First-principles data

defect chalcopyrite zinc aluminum telluride was studied in r²SCAN+rVV10, where its crystallographic density D_x equals 4.91 g/cm³, its energy above the convex hull of competing phases equals -24 meV atom⁻¹ and its cohesive energy equals 3.29 eV atom⁻¹. In experiments on it, the density is 4.95 g/cm³ (defect chalcopyrite (uncertain)).
Within r2SCAN, Ta4K2O11 (R-3c) is found to have a modulus of rigidity (G) of 52 GPa and a modulus of elasticity of 142 GPa.
MgHgTeSe (R3m) was studied in HSE06, where its calculated smallest direct gap equals 1.04 eV and its calculated band-gap energy (incl. SOC) equals 0.74 eV.
Sc2Ba2O5 (Ima2) was studied in r²SCAN+rVV10, where its modulus of rigidity (G) equals 51 GPa and its modulus of elasticity equals 133 GPa.
A dilute Al solute in Nb2C (P-3m1) was studied in r2SCAN, where its heat of solution of aluminum on the carbon sublattice equals 3.78 eV, its enthalpy of solution of Al substituting for C at the solubility limit equals 4.83 eV and its volume change per Al atom substituting for C equals 10.8 Å^3.
A dilute Ag solute in HfTi2C3 (Immm) was studied in r2SCAN, where its enthalpy of dissolution per Ag atom equals 4.07 eV, its solution energy of Ag at the solubility limit equals 4.07 eV and its change in supercell volume due to one Ag atom equals 15.3 Å^3.
Ti16CaSr7Ba8O48 (I4/mmm) was studied in r²SCANh, where its calculated band-gap energy (incl. SOC) equals 3.04 eV, its crystallographic density D_x equals 5.59 g/cm³ and its energy above the convex hull of competing phases equals 10 meV atom⁻¹.
CuLiSb (F-43m) was studied in r2SCAN, where its crystallographic density D_x equals 5.88 g/cm³, its energy above the convex hull of competing phases equals 0 meV atom⁻¹, its cohesive energy equals 3.02 eV atom⁻¹ and its total DOS at the Fermi energy equals 0.37 per eV per atom.
Within G₀W₀@r²SCAN, Ni2ScGe3 (I4/mmm) (start: r²SCAN) is found to have a G0W0 quasiparticle weight at the Fermi level (r2SCAN starting point) of 0.67, a Fermi-level band narrowing in r2SCAN-based single-shot GW of 3 % and a width of the occupied bands in r²SCAN-based single-shot GW of 14.03 eV.
Within r2SCAN, Rh7W (Fm-3m) is found to have a bulk modulus K of 296 GPa.
A (010)-oriented surface of ZnNd3O (Cmcm) was studied in r²SCAN+rVV10, where its surface energy equals 1.18 J/m^2.
A (010)-oriented surface of In15Cd8AgBr32 (Cm) was studied in r2SCAN (remark: perhaps lowered by a distortion), where its surface energy equals 0.15 J/m^2.